| formula | space group | case | theory | remark | result |
|---|---|---|---|---|---|
| monoclinic HfO2 | P21/c | Sn on Hf's site next to Sn on Hf's site, charge -1, spin 1/2, about C1 symmetry, nucleus: O with 2 Hf at 2.02 to 2.10 Å and 1 Sn at 2.09 Å, 2.09 Å from the atom with the most spin | r²SCAN on HSE06 geometries | this charge is never the stable one; in a test radical the isotropic part was over 25% off the all-electron value | ¹⁷O isotropic hyperfine coupling constant -64.6 MHz; anisotropic part b of the ¹⁷O hyperfine interaction (A∥ = a_iso + 2b) -8.56 MHz |
| a-InGaZnO (In:Ga:Zn = 3:2:1) | - | In atom (bonded to 5 O; to 6 O without the defect; 3.15 Å from the defect) at an O vacancy holding two H (charge +2; as one H on metal and a hydroxyl; the missing O was bonded to 2 In, 1 Ga and 1 Zn; nearest metals Zn at 1.8 Å, Ga at 1.9 Å, In at 2.8 Å, In at 2.8 Å and In at 3.2 Å) | HSE06 on r²SCAN geometries | such values missed their lab check, which had only other elements; a learned potential made the glass | C_Q(¹¹⁵In) 347 MHz |
| a-InGaZnO4 with 6.9 surface OH sites per nm² | - | band of the wag of SiH2 bonded to N and O (one mode per cell) at the reacting site before the step O-SiH2(NHtBu)* + H2O → O-SiH2(OH)* + tBuNH2 (earlier: SiH2(NHtBu)2 binds at O-H and loses NHtBu as tBuNH2), lateral cell size 1.2 nm² | r²SCAN+rVV10 | not checked against measurements; one small patch, and a learned potential made the glass | out-of-plane IR intensity per cell 1.4 km/mol |
| m-zirconium oxide | - | gallium substituting for zirconium (GaZr), charge +2, spin 3/2, about C1 symmetry, nucleus: Zr with 7 O at 2.02 to 2.29 Å, 2.29 Å from the atom with the most spin | DD-PBE0 on HSE06 geometries | a lower, rearranged state exists; the isotropic part is numerically unsure by about 3 MHz; the isotropic part lacks core polarization | ⁹¹Zr isotropic hyperfine coupling constant 5.79 MHz |
| 4H-carborundum | P63mc, hexagonal | nitrogen substituting for carbon paired with the carbon vacancy (NC–VC), at the h site of C and the k site of C, spin moment 1 μB in charge state +2 and 0 μB in charge state +1 | DD-r²SCAN | a lower electronic state was found; the pair isn't bound at some charges; such barriers missed their lab check, and real ones can be far lower | classical hole capture barrier at charge +1 from the configuration coordinate diagram 0.28 eV; nonradiative hole capture barrier in the Marcus approximation, charge state +1 before capture 0.17 eV |
| bare Pd(111) surface | - | surface Pd atom (bonded to 9 Pd, and to Si of the adsorbate; 0.1 Å above the adsorbate-free surface's top heavy atom; one of 3 alike) beside reacted SiCl4 (split into Cl3Si (on Pd) and Cl (on Pd)), coverage = 0.95/nm2 | r²SCAN on r²SCAN+rVV10 geometries | other products may be lower | ground-state Bader charge of Pd -0.13 e; q_Bader(Pd) with the core hole (hole charge included) 0.10 e; spread of the Pd 3d5/2 initial-state shifts across like atoms (highest minus lowest) 0.11 eV |
| GaN (gallium mononitride) | - | beryllium substituting for gallium paired with zinc substituting for gallium (BeGa–ZnGa), most favourable atomic arrangement for each defect charge | hybrid DFT (HSE06) | the pair may not be bound; not checked against measurements | lowest principal value of the defect elastic dipole, q = -2, Fermi energy at the valence-band maximum (expansion positive) -7.4 eV; second-largest principal value of the elastic dipole tensor Pij at q = -2 with the Fermi level at the valence band edge (positive sign for expansion) -6.6 eV; largest eigenvalue of the defect force-dipole tensor at charge -2, with the Fermi level at the valence band edge (positive when the defect expands the lattice) -2.4 eV |
| TiSi2O6 glass | - | one CO2 molecule, at rest in the lowest-energy site of one cell, centered 2.98 Å from the nearest atom of the pristine glass, shortest contact O–Ti 2.88 Å | r²SCAN+rVV10 | a learned potential made the glass; for the intact gas, which may also react with the glass | harmonic vibrational frequency of the guest's 7th highest mode with the glass atoms frozen 90 cm-1; harmonic vibrational frequency of the guest's 8th highest mode with the glass atoms frozen 70 cm-1; harmonic vibrational frequency of the guest's 9th highest mode with the glass atoms frozen 50 cm-1 |
| gaseous Ni(C6H14PSe2)2 (C6H14PSe2 has SMILES CC(C)P(=[Se])([Se-])C(C)C) | - | from the crystalline phase in P21/c with Z_prim = 2 | rev-vdW-DF2 | - | lowest ω_harm 5 cm-1 |
| ZnO (zinc monoxide) | - | indium substituting for zinc paired with nitrogen substituting for oxygen (InZn–NO), charge +1, spin 1/2, about C1 symmetry, nucleus: N with 3 Zn at 1.98 to 2.12 Å and 1 In at 2.07 Å, part of the defect and with the most spin | hybrid DFT (HSE06) | - | a_iso(¹⁴N) 18.7 MHz; ¹⁴N dipolar HFCC A_dip (A∥ = A_iso + 2A_dip) 32.2 MHz; ¹⁴N nuclear quadrupole coupling constant 5.27 MHz; asymmetry parameter η 0.30; N↑ − N↓ in the atom's Voronoi cell 0.703 electrons; local s-channel spin population (PAW-sphere projection) 0.016 electrons |
| Mo(NH3)P(PF3)4* decomposition to Mo(NH3)(PF3)4* + P* over Mo/N-terminated β-Mo2N(001) | - | - | optB88-vdW//rev-vdW-DF2 | this method puts whole depositions too far uphill | ΔEr (each adsorbed species calculated separately) -0.14 eV |
| a-Ga-Zn-O (cation ratio Ga:Zn = 2:1) | - | Zn atom (bonded to 4 O; 3.94 Å from the defect) at an O vacancy (charge 0; the missing O was bonded to 2 Ga and 1 Zn; nearest metals Zn at 1.6 Å, Ga at 1.7 Å, Ga at 2.4 Å, Ga at 3.1 Å and Ga at 3.2 Å) | DFT (r2SCAN) | not checked against measurements; a learned potential made the glass; with the core hole its sign may differ | Zn 1s binding energy shift without final-state effects, relative to the Zn average in the defect-free film 0.49 eV; initial-state ΔBE(Zn 1s) vs. the same atom without the defect 0.06 eV |
| Si0.5Ge0.5(100)-(2×1):H with one H per dimer atom | - | N atom (in NH2; bonded to 2 H, and to Si of the surface) of reacted NH (turned into NH2 (with H from the slab, on Si)), coverage = 0.82/nm2 | HSE06 ΔSCF on r²SCAN+rVV10 geometries | not checked against measurements; one random arrangement of the alloy; other products may be lower | nitrogen 1s core-electron binding energy shift (ΔCEBE) from N bonded to 3 H in gaseous NH3 -2.49 eV |
| hydroxylated α-Al2O3(0001) surface with 15.3 bridging OH groups per nm² | - | C atom (in a molecule with no bond to the surface; bonded to 3 H and C) of intact adsorbed BuOH, coverage = 0.73/nm2 | PBEsol ΔSCF on r²SCAN+rVV10 geometries | not checked against measurements | core-level C 1s binding-energy shift (relative to C bonded to 3 H and C in gaseous BuOH) -0.79 eV |
| an O vacancy near the interface of HfO2 on GaN(0001) | - | 1.9 Å into the amorphous HfO2 from interface 2, the N face, (000-1), of GaN against HfO2, at a site bonded to 2 Hf, Fermi level at the VBM of GaN, against O2 molecules | DFT (r2SCAN) | one site in one model; not checked against measurements | E_f (q = +1) 3.38 eV; E_f (q = 0) 6.17 eV; E_f (q = -1) 8.98 eV; E_f (q = -2) 12.24 eV |
| a-SiO2 with 4.1 surface OH sites per nm² | - | band of the antisymmetric Si-C stretch of CH3 bonded to Si (mixed with the skeletal bend at Si bonded to two C, Cl and O; one mode per cell) at the reacting site after the step O-H* + SiMe3Cl → O-SiMe2Cl* + CH4, lateral cell size 1.5 nm² | r²SCAN+rVV10 | not checked against measurements; one small patch, and a learned potential made the glass; the product may have lower forms | out-of-plane IR intensity per cell 2.6 km/mol |
| adsorbed CH2N → adsorbed HCN + adsorbed H on θ-CuAl2(101) with Al/Cu termination | - | - | RPBE//rev-vdW-DF2 | not checked against measurements | ΔEr (each adsorbed species calculated separately) 0.37 eV |
| individual sulfur adatom on the surface of monolayer 1T-PtS2 | - | - | DFT (PBEsol) | the same calculation in r2SCAN+rVV10 missed its lab check on barriers | minimum activation energy for surface diffusion by hopping 1.228 eV |
| amorphous In-Zn oxide (In:Zn = 5:1) | - | In atom (bonded to 5 O at 2.05 to 2.30 Å), defect-free, quenched sample 6 | HSE06 on r²SCAN geometries | such values missed their lab check, which had only other elements; a learned potential made the glass | C_Q(¹¹⁵In) -259 MHz |
| cyclo[CCHCHCHCH] adsorbed on Si-terminated PtSi(011) (axes b < a < c) precovered with 15.8 Si per nm² | - | simulation cell of 1.58 nm² in the surface plane | r²SCAN+rVV10//rev-vdW-DF2 | the same calculation in rev-vdW-DF2 missed its lab check on clean surfaces; the surface itself rearranges; the search may have missed a lower arrangement of the layer | formation energy relative to CH4(g) and H2(g) 5.85 eV; change in adsorbate binding energy from the clean surface (positive = weakened, negative = strengthened) -0.04 eV |
| AlN (aluminium nitride) | - | titanium substituting for aluminum paired with a hydrogen interstitial defect (Ti(Al)–H(i)), charge +1, spin 1/2, about Cs symmetry, nucleus: Al with 4 N at 1.87 to 1.89 Å, 3.16 Å from the atom with the most spin, mean of 2 alike | r²SCAN on HSE06 geometries | this charge is never the stable one | ²⁷Al CQ -2.22 MHz; N↑ − N↓ in the atom's Voronoi cell 0.004 electrons |
| Si3H8* → SiH3SiH2SiH2* + H* on the Si-terminated NiSi2(111) surface with 1.7 PF3/nm² preadsorbed | - | simulation cell of 1.15 nm² in the surface plane | optB88-vdW//rev-vdW-DF2 | the same calculation in rev-vdW-DF2 missed its lab check on clean surfaces' barriers; only an estimate, as no saddle converged; it binds differently on the clean surface | TS energy shift, covered minus clean surface, gas-referenced -0.13 eV |
| reaction Zr(CH3O)(MeCp)2(CH3)* → Zr(CH3O)(MeCp)2(CH2)* + H* on Al-terminated D023-ZrAl3(110) | - | - | harmonic transition-state theory on RPBE//rev-vdW-DF2 | - | log10 of the reverse rate coefficient in s⁻¹ per surface site at 300 °C, for unit coverages of the reacting species 2.4; log10 of the reactive sticking coefficient at 300 °C -16.6 |
| rutile tin(IV) oxide | - | vanadium substituting for tin, μ_tot(q = 0) = 1 μB, μ_tot(q = -1) = 2 μB | hybrid DFT (HSE06) | such barriers missed their lab check, and real ones can be far lower | Eb,n (classical, CC diagram, q = 0 before capture) 0.17 eV; Marcus barrier for conduction-band electron capture by the 0 charge state 0.17 eV; classical hole capture barrier at charge -1 from the configuration coordinate diagram 1.05 eV; nonradiative hole capture barrier in the Marcus approximation, charge state -1 before capture 1.01 eV |